[r²SCAN + one-dimensional multiphonon theory with HSE06 coupling] m-HfO2, Ru_Hf, M_tot = 3 μ_B at q = +1, M_tot = 2 μ_B at q = 0 (remark: the host also self-traps holes; depends on where the coupling is taken; such values missed their lab check badly, and real capture can be far faster): direct non-radiative multiphonon capture cross-section for holes at 300 K, defect initially in charge state 0 = 6.2e-18 cm²